Computed values

| crystal | space group | system | theory | remark | result |
|---|---|---|---|---|---|
| rhombohedral BrCl2Rb | No. 166 | neutral chlorine vacancy, 48-atom supercell | PBEsol+SOC | - | total magnetic moment per cell 0.994 μB; largest local magnetic moment (spin contribution) 0.396 μB; max. abs. orbital moment on a single atom 0.006 μB |
| monoclinic MnO4Ti | No. 14 | neutral oxygen vacancy (next to 1 Mn and 2 Ti), 36-atom supercell | DFT-r2SCAN | doubtful: the moment doesn't fit the electron count, so bands are partly filled on this k-mesh | total magnetic moment per cell 0.667 μB; largest local magnetic moment (spin contribution) 3.184 μB |
| hexagonal Mo3Se8V | No. 187 | neutral molybdenum vacancy (site 1 of 2), 36-atom supercell | DFT-r2SCAN | doubtful | total magnetic moment per cell 4.944 μB |
| diamond-cubic Ge | Fd-3m | Mo substituting for Ge, 1 in 54 | DFT-HSE06 | - | total magnetic moment per cell 2 μB; largest local magnetic moment (spin contribution) 1.517 μB |
| Cs4Au2AsBi | Amm2 | Ge substituting for Bi, 1 in 4 | SOGGA | - | total magnetic moment per cell 1 μB; largest local magnetic moment (spin contribution) 0.181 μB |
| monoclinic Mg2Ni3O8 | No. 12 | sulfur dopant on an oxygen site (next to 1 Mg and 2 Ni), 1/16 substitution | DFT-PBEsol | - | total magnetic moment per cell 0.003 μB; largest local magnetic moment (spin contribution) 0.446 μB |
| triclinic ordered In0.125Ga0.875Te0.25Se0.75 | No. 1 | neutral gallium vacancy (site 1 of 7), 32-atom supercell | rVV10 | doubtful | total magnetic moment per cell 0.464 μB; largest local magnetic moment (spin contribution) 0.036 μB |
| cubic AgBiCaSr | No. 216 | neutral bismuth on the calcium site, 32-atom supercell | DFT-PBEsol | doubtful: the moment doesn't fit the electron count, so bands are partly filled on this k-mesh | total magnetic moment per cell 0.623 μB; largest local magnetic moment (spin contribution) 0.121 μB |
| rhombohedral As2GeTe4 | No. 166 | tungsten dopant on a germanium site, 1/4 substitution | DFT-r2SCAN | doubtful: the moment doesn't fit the electron count, so bands are partly filled on this k-mesh | total magnetic moment per cell 3.304 μB; largest local magnetic moment (spin contribution) 2.228 μB |
| monoclinic AlGaO3 | No. 8 | nitrogen dopant on an oxygen site (site 1 of 9), 1/27 substitution | DFT (LDA) | - | total magnetic moment per cell 1 μB; largest local magnetic moment (spin contribution) 0.629 μB |
| astatine | - | substitutional tellurium dopant in a sheet, 1/32 substitution | DFT-r2SCAN | - | total magnetic moment per cell 1 μB; largest local magnetic moment (spin contribution) 0.376 μB |
| trigonal SbTe | No. 164 | iron dopant on an antimony site (site 2 of 3), 1/24 substitution | rVV10 | doubtful: the moment doesn't fit the electron count, so bands are partly filled on this k-mesh | total magnetic moment per cell 3.748 μB; largest local magnetic moment (spin contribution) 3.179 μB |
| rhombohedral dialuminum trisulfide | No. 148 | silicon dopant on an aluminum site (site 2 of 3), 1/16 substitution | DFT-r2SCAN | - | total magnetic moment per cell 1 μB; largest local magnetic moment (spin contribution) 0.286 μB |
| monoclinic Al6InN8Y | No. 6 | mercury dopant on an aluminum site (site 2 of 6), 1/12 substitution | DFT-PBEsol | - | total magnetic moment per cell 1 μB; largest local magnetic moment (spin contribution) 0.223 μB |
| InGa7TeSe7 | P3m1 | neutral Ga vacancy (site 2 of 7), 48-atom cell | rVV10 | doubtful: the moment doesn't fit the electron count, so bands are partly filled on this k-mesh | total magnetic moment per cell 0.778 μB; largest local magnetic moment (spin contribution) 0.118 μB |
| SrBiSe2F | - | Si substituting for Bi in a sheet, 1 in 4 | HISS | doubtful | total magnetic moment per cell 0.500 μB; largest local magnetic moment (spin contribution) 0.142 μB |
| monoclinic ordered PbS0.25Se0.5Te0.25 | No. 10 | neutral lead on the tellurium site, 32-atom supercell | r²SCAN+rVV10 | doubtful: the moment doesn't fit the electron count, so bands are partly filled on this k-mesh | total magnetic moment per cell 1.662 μB; largest local magnetic moment (spin contribution) 0.419 μB |
| tetragonal Br2Li4O | No. 139 | zinc dopant on a lithium site (10-fold site), 1/36 substitution | DFT-PBEsol | doubtful: the moment doesn't fit the electron count, so bands are partly filled on this k-mesh | total magnetic moment per cell 0.750 μB; largest local magnetic moment (spin contribution) 0.131 μB |
| monoclinic dicesium carbonate | No. 14 | neutral cesium vacancy (12-fold site), 24-atom supercell | DD-r²SCANH | doubtful | total magnetic moment per cell 1 μB |
| rhombohedral H6Li4Os | No. 167 | rhodium dopant on an osmium site, 1/4 substitution | MS1 | doubtful | total magnetic moment per cell 0.408 μB; largest local magnetic moment (spin contribution) 0.150 μB |
| pyrite-type platinum dinitride | - | manganese dopant on a platinum site, 1/16 substitution | PBEsol+SOC | - | total magnetic moment per cell 2.995 μB; largest local magnetic moment (spin contribution) 2.985 μB; max. abs. orbital moment on a single atom 0.007 μB |
| Sr2GdRuO6 | P21/c | neutral Sr-on-Ru antisite, 40-atom cell | DFT-PBEsol | not the ground state | total magnetic moment per cell 34 μB; largest local magnetic moment (spin contribution) 6.765 μB |
| orthorhombic ClH2LiO | No. 51 | selenium dopant on a chlorine site, 1/8 substitution | PBEsol+SOC | - | total magnetic moment per cell 0.951 μB; largest local magnetic moment (spin contribution) 0.458 μB; max. abs. orbital moment on a single atom 0.115 μB |
| pyrochlore O7V2Y2 | - | germanium dopant on a vanadium site, 1/8 substitution | HSE12s | - | total magnetic moment per cell 7 μB; largest local magnetic moment (spin contribution) 0.899 μB |
| cubic calcium pyrotantalate | No. 227 | arsenic dopant on an oxygen site (next to 4 Ca), 1/28 substitution | DFT-PBEsol | - | total magnetic moment per cell 1 μB; largest local magnetic moment (spin contribution) 0.355 μB |
| red lead (Pb3O4) | - | copper dopant on a lead site (3-fold site), 1/12 substitution | DFT (LDA) | doubtful: the run may have ended in a false, metastable or unconverged electronic or spin state | total magnetic moment per cell 0.000 μB; largest local magnetic moment (spin contribution) 0.000 μB |
| rhombohedral Ni3O7Zn | No. 148 | nitrogen dopant on an oxygen site (next to 3 Ni), 1/28 substitution | DFT (LDA) | - | total magnetic moment per cell 1 μB; largest local magnetic moment (spin contribution) 0.357 μB |
| orthorhombic ordered Ga0.4Al0.6N | No. 44 | cadmium dopant on a gallium site, 1/10 substitution | DFT (LDA) | doubtful: the moment doesn't fit the electron count, so bands are partly filled on this k-mesh | total magnetic moment per cell 0.873 μB; largest local magnetic moment (spin contribution) 0.263 μB |
| trigonal Ba3O9SrTa2 | No. 164 | zinc dopant on a tantalum site, 1/4 substitution | DFT-PBEsol | - | total magnetic moment per cell 2.999 μB; largest local magnetic moment (spin contribution) 0.560 μB |
| chalcopyrite CuBSe2 | I-42d | W substituting for Cu, 1 in 8 | WC | - | total magnetic moment per cell 0.999 μB; largest local magnetic moment (spin contribution) 0.435 μB |
| monoclinic gadolinium orthoniobate | - | cadmium dopant on a niobium site, 1/4 substitution | DFT-r2SCAN | - | total magnetic moment per cell 25 μB; largest local magnetic moment (spin contribution) 6.742 μB |
| monoclinic ordered In0.2Ga0.2Al0.6N | No. 8 | neutral aluminum vacancy (site 3 of 3), 30-atom supercell | DFT (LDA) | - | total magnetic moment per cell 2.999 μB; largest local magnetic moment (spin contribution) 0.640 μB |